| Compound | Space group | Case | Method | Remark | Result |
|---|---|---|---|---|---|
| Sr3MnSnO7 | I4mm, tetragonal | - | DFT-r2SCAN | not the ground state | density of states within about 0.4 eV of the Fermi level 0.288 states/eV per atom; spin polarisation near the Fermi level 16.65 %; largest spin moment on one atom 2.614 μB |
| Hf3S3Se2Te | P3m1, trigonal | P substituting for Te, 1 in every 4 substituted | r2SCAN+D3(BJ)-ATM | - | density of states within about 0.4 eV of the Fermi level 0.105 states/eV per atom |
| MgYRh | P31m, trigonal | - | r2SCAN+D3(BJ)-ATM+SOC | - | density of states within about 0.4 eV of the Fermi level 0.523 states/eV per atom |
| delta-Al3Ni2 | - | - | HSE12s | - | density of states within about 0.4 eV of the Fermi level 0.229 states/eV per atom |
| Sr3Mg4Au4 | Immm, orthorhombic | Ni substituting for Au (9-fold site), 1 in every 12 substituted | DFT (LDA) | - | density of states within about 0.4 eV of the Fermi level 0.482 states/eV per atom |
| MgY4Ag5 | P4/mmm, tetragonal | neutral Ag vacancy (site 1 of 3), 40-atom simulation cell | DFT-PBEsol | - | density of states within about 0.4 eV of the Fermi level 0.799 states/eV per atom |
| Ti5Ta | P-62m, hexagonal | vanadium substituting for Ta, 1 in every 6 substituted | DFT-r2SCAN | - | density of states within about 0.4 eV of the Fermi level 1.323 states/eV per atom |
| BaSr2Al2SnO9 | P-3m1, trigonal | - | DFT-r2SCAN | - | density of states within about 0.4 eV of the Fermi level 0.639 states/eV per atom; energy of mixing from Sr3Al2SnO9 and Ba3Al2SnO9 in the P-3m1 structure 8.354 meV/atom |
| ZrAu6Ag | C2/m, monoclinic | neutral Au vacancy (next to 2 Ag, 8 Au and 2 Zr), 32-atom simulation cell | DFT-PBEsol | - | density of states within about 0.4 eV of the Fermi level 0.419 states/eV per atom |
| Ta6NbWC8 | Immm, orthorhombic | - | DFT-r2SCAN | - | density of states within about 0.4 eV of the Fermi level 0.324 states/eV per atom |
| Ni2Co8Pt | C2/m, monoclinic | - | DFT-PBEsol | - | density of states within about 0.4 eV of the Fermi level 1.125 states/eV per atom; spin polarisation near the Fermi level -60.19 %; largest spin moment on one atom 1.710 μB |
| BaAuP | P6_3/mmc, hexagonal | Sn substituting for P, 25% Sn doping | TM | - | density of states within about 0.4 eV of the Fermi level 0.266 states/eV per atom |